We ran derived from G0W0 with the Wannier-Mott model (from r2SCAN) on orthorhombic Li2KP (Pmmn) and found that its calculated optical bandgap mismatch relative to a target of 3.1 eV is 1.00 eV.
We ran derived from G0W0 with the Bethe-Salpeter equation (from r2SCAN) on tetragonal Zn2RbPS (I4mm) and found that its calculated optical bandgap mismatch relative to a target of 3.1 eV is 0.21 eV.
We ran derived from G0W0 with the Bethe-Salpeter equation (from r2SCAN) on orthorhombic CsPH2 (Cmcm) and found that its calculated optical bandgap mismatch relative to a target of 3.1 eV is 0.08 eV.
When monoclinic Ti2N2BrCl (Pc) is calculated with derived from G0W0 with the Bethe-Salpeter equation (from r2SCAN), the calculated optical bandgap mismatch relative to a target of 3.1 eV is 0.11 eV.
We ran derived from G0W0 with the Bethe-Salpeter equation (from r2SCAN) on monoclinic RbPH2 (P21/m) and found that its calculated optical bandgap mismatch relative to a target of 3.1 eV is 0.19 eV.